Relaxed structures from a DFT study of randomly placed Co vacancies in Co2Si (Pnma); 3.1 per 100 lattice sites, or 5% of the Co sites, begun with parallel moments

They can include metastable forms, forms that only their symmetry keeps from distorting, and reference structures, such as a clean host or a free molecule. Many lattices were held, and may come from another functional. Learned potentials proposed many of the starting structures, and made any amorphous part.

A periodic cell (122 Co and 64 Si atoms, net moment 20.1 μB), relaxed in PBEsol with the lattice free:
186
Lattice="-9.6043 -3.675 -6.89 -9.5927 3.6559 6.8841 0.0088 10.9959 -6.8869" pbc="T T T"
Co -11.809 8.228 -11.843
Co -7.011 8.236 -11.845
Si -8.144 6.396 -11.029
Co -10.42 6.393 -10.755
Co -13.566 8.232 -9.879
Co -8.746 8.232 -9.872
Co -8.717 4.552 -9.812
Si -11.007 4.565 -9.587
Si -11.023 8.229 -9.596
Si -6.234 8.245 -9.622
Co -12.161 6.417 -8.784
Co -7.329 6.372 -8.809
Co -7.397 2.717 -8.591
Co -9.76 -0.89 -8.394
Co -9.798 2.715 -8.359
Co -14.57 6.4 -8.385
Co -9.741 6.356 -8.359
Co -4.936 6.396 -8.372
Co -14.572 10.076 -8.398
Co -9.759 10.068 -8.413
Co -4.964 10.073 -8.432
Si -13.468 4.556 -7.589
Si -13.439 8.233 -7.587
Si -8.612 8.228 -7.607
Si -3.837 8.234 -7.589
Si -8.443 1.014 -7.46
Si -8.567 4.447 -7.469
Co -6.269 4.593 -7.366
Co -11.195 0.899 -7.347
Co -11.187 4.57 -7.313
Co -15.936 8.217 -7.311
Co -11.159 8.239 -7.321
Co -6.336 8.224 -7.331
Co -8.019 10.086 -6.463
Co -8.09 -0.963 -6.44
Co -12.847 2.729 -6.449
Co -12.872 6.397 -6.383
Co -8.003 6.397 -6.429
Co -3.262 6.364 -6.398
Co -17.621 10.077 -6.441
Co -12.828 10.078 -6.437
Co -3.225 10.079 -6.443
Si -6.019 2.619 -6.325
Si -10.569 -0.941 -6.182
Si -10.583 2.735 -6.173
Si -10.585 6.41 -6.154
Si -15.346 10.081 -6.167
Si -10.546 10.07 -6.165
Si -5.75 10.083 -6.19
Si -15.354 6.393 -6.051
Si -5.75 6.399 -6.06
Si -0.953 10.066 -6.147
Co -9.429 -2.782 -5.363
Co -9.45 0.894 -5.402
Co -9.463 4.584 -5.375
Co -9.411 8.233 -5.381
Co -4.7 4.499 -5.333
Co -14.238 4.559 -5.331
Co -14.223 8.232 -5.319
Co -4.624 8.23 -5.344
Co -7.054 0.932 -5.131
Co -11.826 0.9 -4.96
Co -7.068 4.522 -5.045
Co -7.018 8.218 -4.956
Co -11.804 11.912 -4.962
Co -6.993 11.897 -4.984
Co -16.622 4.581 -4.934
Co -11.854 4.597 -4.909
Co -2.256 4.584 -4.945
Co -16.616 8.208 -4.93
Co -11.826 8.219 -4.927
Co -2.222 8.209 -4.917
Si -8.157 2.726 -4.326
Si -3.486 2.743 -4.254
Si -12.964 -0.935 -4.174
Si -8.157 -0.928 -4.167
Si -12.963 2.732 -4.162
Si -8.161 6.393 -4.163
Si -12.935 10.081 -4.163
Si -8.137 10.068 -4.169
Si -3.334 10.085 -4.161
Si -17.726 6.39 -4.104
Si -13.123 6.41 -4.086
Si -3.582 6.41 -4.139
Co -5.654 -0.884 -3.953
Co -10.439 -0.948 -3.896
Co -10.408 2.736 -3.923
Co -15.244 2.78 -3.887
Co -10.434 6.427 -3.872
Co -0.792 6.409 -3.872
Co -15.209 10.035 -3.879
Co -5.621 10.041 -3.894
Co -10.412 10.068 -3.888
Co -8.735 0.933 -3.052
Co -13.569 0.89 -3.006
Co -3.924 0.897 -3.01
Co -8.729 4.543 -3.037
Si -6.139 4.561 -2.953
Co -3.874 4.555 -2.988
Co -8.746 8.231 -2.989
Co -3.914 8.285 -2.968
Co -13.558 11.901 -3.001
Co -8.731 11.905 -2.999
Si -6.197 1.063 -2.921
Co -13.544 4.547 -2.919
Co -18.293 4.583 -2.918
Co -13.514 8.284 -2.929
Si -15.796 8.101 -2.808
Si -6.181 8.11 -2.815
Si -15.839 0.919 -2.742
Si -11.016 0.899 -2.734
Si -11.021 4.58 -2.728
Si -1.399 4.577 -2.726
Si -15.815 4.675 -2.711
Si -11.032 8.241 -2.708
Si -11.01 11.899 -2.72
Si -6.234 11.894 -2.727
Co -7.349 -0.881 -1.97
Co -2.572 2.726 -1.955
Co -7.375 2.767 -1.997
Co -7.381 6.368 -1.957
Co -12.182 -0.927 -1.932
Co -12.154 2.72 -1.94
Co -16.937 2.771 -1.899
Co -2.58 6.423 -1.943
Co -7.343 10.038 -1.935
Co -12.149 10.095 -1.902
Co -12.211 6.412 -1.842
Co -5 2.75 -1.646
Co -14.611 6.408 -1.633
Co -5.001 6.396 -1.635
Co -9.759 2.726 -1.535
Co -14.537 2.787 -1.512
Co -9.79 6.406 -1.507
Co -9.74 10.085 -1.498
Co -9.763 13.722 -1.512
Si -8.627 0.911 -0.754
Si -18.248 0.89 -0.742
Si -13.44 0.93 -0.718
Si -3.857 0.923 -0.742
Si -8.637 4.573 -0.74
Si -3.87 4.572 -0.731
Si -8.618 8.231 -0.707
Si -8.604 11.901 -0.707
Si -13.4 4.751 -0.6
Si -13.397 8.082 -0.583
Co -15.958 0.939 -0.457
Co -11.16 0.902 -0.455
Co -6.347 0.921 -0.53
Co -1.565 0.902 -0.453
Co -11.131 4.547 -0.468
Co -6.349 4.574 -0.542
Co -6.338 8.248 -0.462
Co -11.131 8.274 -0.443
Co -11.154 11.897 -0.423
Co -8.008 2.744 0.421
Co -3.231 2.741 0.426
Co -12.853 2.807 0.433
Co -8.02 6.388 0.443
Co -8 10.063 0.485
Si -15.409 2.886 0.59
Si -10.562 2.734 0.715
Si -5.735 2.747 0.66
Si -10.749 6.411 0.705
Si -5.75 6.401 0.677
Si -10.557 10.075 0.755
Co -9.402 0.912 1.497
Co -4.615 0.915 1.496
Co -14.232 0.956 1.49
Co -9.429 4.589 1.482
Co -4.626 4.578 1.496
Co -14.256 4.686 1.511
Co -9.422 8.215 1.519
Co -9.395 11.901 1.538
Co -11.839 4.587 1.913
Co -7.012 4.592 1.905
Si -12.961 2.73 2.707
Si -8.142 2.747 2.701
Si -8.162 6.42 2.731
Co -10.412 2.738 2.988
Co -5.641 2.743 2.976
Co -10.442 6.404 2.966
Co -8.749 4.58 3.877
Si -11.016 4.571 4.154
Co -12.162 2.72 4.948
Co -7.365 2.746 4.955

A periodic cell (122 Co and 64 Si atoms, net moment 18.2 μB), relaxed in PBEsol with the lattice free:
186
Lattice="4.79 -10.9952 -0.0231 9.5773 7.3289 -0.0429 -0.0632 0.0016 13.8064" pbc="T T T"
Co 6.326 -8.259 0.421
Co 6.323 -4.594 0.416
Co 11.013 -4.569 0.448
Co 6.275 -0.966 0.442
Co 1.551 -0.928 0.432
Co 11.065 -0.87 0.423
Co 11.144 2.766 0.385
Co 6.232 2.745 0.466
Si 8.492 2.77 0.501
Si 8.491 6.409 0.5
Si 3.756 -8.379 0.596
Si 8.542 -0.772 0.588
Si 8.581 -4.568 0.692
Si 3.869 -4.523 0.722
Si 3.84 -0.998 0.73
Si 3.798 2.734 0.709
Co 9.73 0.987 1.446
Co 9.728 4.587 1.431
Co 4.951 -10.12 1.46
Co 4.936 -6.441 1.478
Co 9.722 -6.412 1.487
Co 9.712 -2.688 1.473
Co 4.948 0.872 1.488
Co 12.145 -2.753 1.778
Co 7.359 0.923 1.804
Co 7.36 4.59 1.782
Co 7.346 -6.414 1.901
Co 2.601 -2.75 1.875
Co 7.321 -2.746 1.892
Co 2.555 0.911 1.924
Co 12.132 0.912 1.863
Si 6.199 -8.253 2.7
Si 6.208 -4.571 2.695
Si 11.032 -4.575 2.698
Si 1.424 -0.929 2.714
Si 6.227 -0.911 2.712
Si 11.017 -0.923 2.691
Si 6.238 2.758 2.711
Si 11.011 2.754 2.662
Co 3.921 -8.265 2.949
Co 8.729 -0.895 2.934
Co 8.713 2.763 2.889
Co 8.709 6.421 2.899
Co 3.949 -4.621 2.978
Co 8.744 -4.58 2.975
Co 3.952 -0.886 2.99
Co 3.946 2.744 2.987
Co 10.384 -6.409 3.85
Co 10.376 0.923 3.839
Co 10.383 4.564 3.826
Co 5.565 -10.09 3.877
Co 5.614 -6.403 3.869
Co 5.591 -2.747 3.856
Co 10.399 -2.746 3.869
Co 5.6 0.924 3.87
Si 3.33 -6.424 4.148
Si 3.334 -2.755 4.119
Si 8.122 -2.737 4.129
Si 8.102 0.932 4.103
Si 8.104 4.586 4.089
Si 8.118 -6.411 4.16
Si 12.891 -2.757 4.156
Si 3.317 0.915 4.163
Co 6.974 -8.25 4.934
Co 2.186 -4.581 4.949
Co 6.986 -4.572 4.942
Co 11.779 -4.572 4.937
Co 2.185 -0.933 4.947
Co 6.987 -0.907 4.935
Co 11.781 -0.932 4.936
Co 6.974 2.76 4.934
Co 9.356 2.764 5.323
Co 9.369 6.412 5.323
Co 4.587 -8.252 5.351
Co 4.582 -4.595 5.358
Co 9.383 -4.566 5.371
Co 4.584 -0.917 5.364
Co 9.383 -0.924 5.351
Co 4.576 2.747 5.378
Si 5.705 -10.089 6.148
Si 5.726 -2.745 6.13
Si 10.496 0.936 6.121
Si 10.505 4.584 6.125
Si 5.717 -6.417 6.184
Si 10.48 -6.426 6.152
Si 10.664 -2.746 6.162
Si 5.715 0.914 6.164
Co 3.201 -6.449 6.438
Co 7.976 -6.418 6.441
Co 3.206 -2.753 6.425
Co 7.998 -2.747 6.419
Co 3.198 0.916 6.441
Co 7.995 0.924 6.416
Co 7.975 4.614 6.412
Co 6.309 -8.29 7.313
Co 11.063 -4.609 7.326
Co 6.319 -4.549 7.317
Co 1.524 -0.909 7.343
Co 6.323 -0.918 7.336
Co 11.066 -0.881 7.317
Co 6.321 2.747 7.34
Co 11.114 2.757 7.298
Si 3.757 -8.376 7.511
Si 8.536 6.543 7.49
Si 3.815 -4.597 7.597
Si 8.57 -4.594 7.612
Si 3.798 -0.916 7.611
Si 8.591 -0.914 7.599
Si 3.775 2.752 7.634
Si 8.592 2.772 7.587
Co 4.957 -10.086 8.408
Co 4.951 -6.449 8.416
Co 9.674 -6.431 8.425
Co 4.94 -2.752 8.396
Co 9.741 -2.751 8.383
Co 4.946 0.92 8.414
Co 9.709 0.948 8.388
Co 9.694 4.621 8.367
Co 12.149 -2.745 8.715
Co 7.342 -2.77 8.821
Co 2.536 -2.746 8.823
Co 2.548 0.934 8.847
Co 7.333 0.916 8.836
Co 12.115 0.914 8.778
Co 7.312 4.588 8.821
Si 6.252 -8.166 9.577
Si 6.251 -4.67 9.57
Si 11.011 -4.568 9.613
Si 1.39 -0.904 9.632
Si 6.206 -0.928 9.627
Si 11 -0.93 9.595
Si 6.207 2.748 9.644
Si 10.957 2.749 9.578
Co 3.928 -8.253 9.867
Co 3.942 -4.595 9.883
Co 8.732 -4.569 9.899
Co 3.933 -0.91 9.897
Co 8.71 -0.91 9.895
Co 3.938 2.732 9.928
Co 8.671 2.754 9.907
Co 8.677 6.419 9.87
Co 5.571 -10.03 10.776
Co 5.536 -6.407 10.786
Co 10.369 -6.407 10.787
Co 5.594 -2.786 10.767
Co 10.408 -2.755 10.788
Co 5.622 0.903 10.829
Co 10.348 0.893 10.765
Co 10.358 4.586 10.753
Si 8.089 -6.412 11.005
Si 3.316 -2.75 11.042
Si 3.276 -6.422 11.052
Si 8.117 -2.75 11.069
Si 12.887 -2.747 11.087
Si 3.329 0.914 11.088
Si 8.101 0.911 11.171
Si 8.105 4.592 11.157
Co 6.965 -8.224 11.821
Co 2.164 -4.589 11.844
Co 6.957 -4.604 11.827
Co 2.172 -0.904 11.847
Co 11.778 -4.578 11.906
Co 6.967 -0.921 11.888
Co 11.762 -0.933 11.859
Co 6.987 2.761 11.929
Co 9.369 2.75 12.243
Co 9.37 6.428 12.233
Co 4.564 -8.258 12.263
Co 4.545 -4.574 12.289
Co 9.359 -4.565 12.291
Co 4.565 -0.928 12.308
Co 9.362 -0.926 12.276
Co 4.58 2.743 12.305
Si 10.48 0.934 13.037
Si 10.427 4.588 13.039
Si 5.709 -10.078 13.052
Si 5.695 -6.422 13.066
Si 10.633 -6.408 13.065
Si 5.651 -2.774 13.074
Si 10.634 -2.733 13.07
Si 5.846 0.902 13.093
Co 3.181 -6.424 13.346
Co 7.978 -6.419 13.31
Co 3.108 -2.755 13.309
Co 7.92 -2.717 13.347
Co 3.177 0.889 13.354

A periodic cell (122 Co and 64 Si atoms, net moment 20.4 μB), relaxed in PBEsol with the lattice free:
186
Lattice="-9.5696 -7.3313 0.0166 -9.5716 7.3339 0.0119 0.0206 0.0045 -13.843" pbc="T T T"
Co -12.704 -4.572 -13.365
Co -7.989 -4.582 -13.388
Co -12.825 -0.977 -13.388
Co -17.6 -0.872 -13.356
Co -8.015 -0.924 -13.383
Co -3.223 -0.879 -13.396
Co -8.016 2.709 -13.381
Co -12.831 2.787 -13.374
Si -15.347 -1.036 -13.203
Si -10.558 -0.843 -13.173
Si -10.562 2.621 -13.209
Si -5.759 2.828 -13.193
Si -10.411 -4.473 -13.061
Si -5.741 -0.9 -13.117
Si -15.292 2.742 -13.13
Si -10.52 6.42 -13.117
Co -9.376 4.551 -12.358
Co -9.38 -6.377 -12.305
Co -14.146 -2.796 -12.345
Co -4.614 -2.729 -12.307
Co -14.165 0.888 -12.345
Co -9.361 0.89 -12.31
Co -4.589 0.966 -12.348
Co -11.754 0.915 -11.997
Co -6.963 4.581 -11.993
Co -7.019 -2.75 -11.924
Co -11.722 -2.735 -11.937
Co -16.545 0.922 -11.908
Co -6.98 0.911 -11.903
Co -2.195 0.914 -11.898
Co -11.772 4.587 -11.903
Si -12.887 -4.572 -11.081
Si -8.13 -4.572 -11.105
Si -17.676 -0.924 -11.09
Si -12.876 -0.909 -11.104
Si -8.119 -0.928 -11.093
Si -3.337 -0.914 -11.106
Si -12.894 2.74 -11.097
Si -8.108 2.756 -11.102
Co -15.164 -0.92 -10.87
Co -10.397 2.744 -10.868
Co -5.61 2.753 -10.851
Co -10.392 -4.611 -10.794
Co -10.384 -0.871 -10.847
Co -5.612 -0.905 -10.824
Co -15.177 2.744 -10.824
Co -10.384 6.415 -10.832
Co -8.724 -6.418 -9.919
Co -3.952 -2.755 -9.924
Co -13.508 -2.739 -9.924
Co -8.726 -2.75 -9.925
Co -13.524 0.915 -9.935
Co -8.731 0.92 -9.915
Co -3.947 0.92 -9.93
Co -8.746 4.58 -9.943
Si -10.988 -2.736 -9.686
Si -6.23 -2.749 -9.658
Si -11.015 0.922 -9.661
Si -6.222 4.588 -9.687
Si -15.793 0.908 -9.645
Si -6.221 0.924 -9.645
Si -1.431 0.909 -9.64
Si -11.008 4.575 -9.647
Co -12.138 -0.907 -8.854
Co -2.574 -0.92 -8.853
Co -7.359 2.762 -8.856
Co -12.135 -4.575 -8.836
Co -7.352 -4.585 -8.845
Co -16.922 -0.925 -8.847
Co -7.355 -0.916 -8.838
Co -12.151 2.741 -8.838
Co -9.74 -4.561 -8.398
Co -14.532 -0.91 -8.44
Co -9.754 -0.933 -8.418
Co -4.967 -0.917 -8.424
Co -9.761 2.75 -8.435
Co -14.543 2.751 -8.41
Co -4.961 2.752 -8.443
Co -9.753 6.418 -8.431
Si -8.599 -6.419 -7.632
Si -3.838 -2.756 -7.624
Si -13.429 -2.741 -7.622
Si -8.622 -2.745 -7.611
Si -13.396 0.922 -7.623
Si -8.619 0.926 -7.633
Si -3.82 0.922 -7.631
Si -8.616 4.579 -7.64
Co -11.171 -2.741 -7.385
Co -6.333 0.94 -7.355
Co -6.332 4.582 -7.37
Co -6.349 -2.764 -7.334
Co -15.884 0.919 -7.338
Co -11.12 0.899 -7.333
Co -1.547 0.946 -7.349
Co -11.134 4.578 -7.348
Co -12.754 -0.91 -6.456
Co -8.024 -0.897 -6.464
Co -3.222 -0.924 -6.459
Co -12.764 -4.567 -6.44
Co -7.981 -4.585 -6.448
Co -17.576 -0.931 -6.449
Co -12.821 2.752 -6.411
Co -8.004 2.755 -6.444
Si -15.299 -0.917 -6.17
Si -5.744 -0.907 -6.184
Si -10.53 2.746 -6.163
Si -10.52 6.417 -6.18
Si -10.448 -4.492 -6.15
Si -10.457 -0.988 -6.137
Si -15.304 2.742 -6.073
Si -5.732 2.762 -6.149
Co -9.38 -6.396 -5.393
Co -14.148 -2.737 -5.363
Co -9.385 0.907 -5.373
Co -4.598 0.926 -5.384
Co -9.38 4.58 -5.368
Co -4.629 -2.76 -5.339
Co -14.169 0.915 -5.331
Co -11.725 -2.746 -5
Co -7.045 -2.747 -4.991
Co -2.2 0.927 -4.985
Co -6.973 4.593 -4.954
Co -16.565 0.94 -4.95
Co -11.775 0.944 -4.929
Co -6.995 0.916 -4.948
Co -11.787 4.559 -4.929
Si -8.153 -4.569 -4.175
Si -17.685 -0.902 -4.155
Si -12.88 -0.917 -4.166
Si -8.145 -0.924 -4.164
Si -3.324 -0.907 -4.181
Si -12.905 -4.572 -4.136
Si -13.065 2.748 -4.122
Si -8.113 2.76 -4.142
Co -10.412 -4.617 -3.881
Co -15.173 -0.877 -3.871
Co -10.407 -0.857 -3.854
Co -5.62 -0.938 -3.895
Co -10.381 2.732 -3.861
Co -5.593 2.768 -3.857
Co -10.392 6.429 -3.892
Co -8.733 -6.406 -2.991
Co -8.73 -2.764 -3.009
Co -13.534 -2.71 -2.981
Co -3.91 -2.714 -2.98
Co -8.736 0.917 -2.962
Co -3.946 0.882 -3.009
Co -8.676 4.616 -2.968
Co -13.432 0.898 -2.937
Si -6.175 -2.873 -2.824
Si -10.999 -2.753 -2.757
Si -15.707 1.065 -2.815
Si -6.207 0.927 -2.719
Si -1.439 0.916 -2.708
Si -10.959 4.591 -2.709
Si -6.203 4.609 -2.651
Si -10.981 0.931 -2.574
Co -12.192 -4.582 -1.887
Co -7.378 -4.585 -1.923
Co -16.88 -0.869 -1.902
Co -12.106 -0.925 -1.875
Co -7.336 -0.942 -1.935
Co -2.55 -0.906 -1.909
Co -12.127 2.76 -1.886
Co -7.281 2.786 -1.875
Co -14.546 2.744 -1.559
Co -9.78 -4.553 -1.492
Co -14.504 -0.93 -1.491
Co -9.734 -0.934 -1.478
Co -4.967 -0.892 -1.509
Co -9.706 2.776 -1.492
Co -9.728 6.394 -1.479
Si -8.625 -6.401 -0.718
Si -13.449 -2.825 -0.739
Si -8.636 -2.757 -0.693
Si -3.855 -2.729 -0.71
Si -13.255 0.915 -0.67
Si -8.607 0.898 -0.707
Si -3.881 0.995 -0.749
Si -8.379 4.593 -0.693
Co -6.361 -2.751 -0.465
Co -11.179 -2.735 -0.453
Co -15.891 0.886 -0.476
Co -6.318 0.956 -0.444
Co -1.569 0.961 -0.42
Co -11.147 4.554 -0.432
